Within r2SCAN, β-HfMo₂O₈ ((001) plane strained biaxially by +1%) is found to have an εs of 13.1.
Hf₂PdPt₃ (P4mm) was studied in PBEsol, where its electronic DOS in a window of about ±0.2 eV centered on the Fermi energy equals 0.578 states/eV per atom, its modulus of rigidity (Hill average) equals 45.89 GPa, its Hill-averaged Young's modulus equals 128.1 GPa, its elastic stiffness coefficient c11 equals 230.7 GPa, its elastic stiffness coefficient c12 equals 219.6 GPa and its elastic stiffness coefficient c13 equals 157.1 GPa.
Sr₂PdO₄ (Cmmm) was studied in r²SCAN+D3(BJ), where its hole effective mass (harmonic mean over directions) equals 1.595 m_0.
Within MACE-MPA-0 (machine-learned potential), Mg₂AlGaAs₂O₂ (Pc) is found to have an atomic volume of 17.3 Å³ per atom.
Within rVV10, HfTeSe (C2/m) ((100) plane strained biaxially by +0.75%) is found to have a minimum optical phonon frequency ω_min at the Γ point (imaginary modes negative) of 51.08 cm⁻¹.
AgSbTe (C2/m) was studied in LDA, where its electronic DOS in a window of about ±0.2 eV centered on the Fermi energy equals 0.243 states/eV per atom.
LiZnSH (R-3m) was studied in optB88-vdW, where its hole effective mass (harmonic mean over directions) equals 0.625 m_0.
Within r2SCAN, NbSn₂ (I4/mcm) is found to have a resistivity ρ at 300 K of 39.6 μΩ·cm.
Within PBEsol, Fr₂NaH₃ (I4/mmm) is found to have an atomic volume of 26.0 Å³ per atom.
Zr₃TiP₂S₄ (Pm) was studied in vdW-DF2, where its atomic volume equals 22.0 Å³ per atom.
Rb2CdF2I2 (I4/mmm) was studied in HSE06, where its elastic stiffness coefficient c13 equals 3.13 GPa, its elastic stiffness coefficient c33 equals 10.45 GPa, its elastic stiffness coefficient c44 equals 3.22 GPa, its Poisson's ratio (Voigt–Reuss–Hill average) equals 0.251, its speed of sound (longitudinal, polycrystalline) equals 2.197 km/s and its shear sound speed (polycrystalline) equals 1.266 km/s.
YCd₂AsO₆ (R3) was studied in PBEsol (remark: without LO-TO splitting), where its highest optical phonon frequency at Γ equals 716 cm⁻¹.